Computed values

CoFe<sub>2</sub>Ni<sub>2</sub>Pd<sub>2</sub>Pt [Pmmm, No. 47], m/n superlattice, m = 1, n = 1; revPBE; total magnetic moment per atom: 1.29 Bohr magnetons per atom
CoIr [P-6m2], 1 + 1 superlattice; WC (remark: not the ground state); total magnetic moment per atom: 0.82 Bohr magnetons per atom